When C8H5F (P2_1, monoclinic) is calculated with r2SCAN+SOC, the spin splitting of the valence band is 0.00 meV and the spin splitting of the conduction band is 0.00 meV.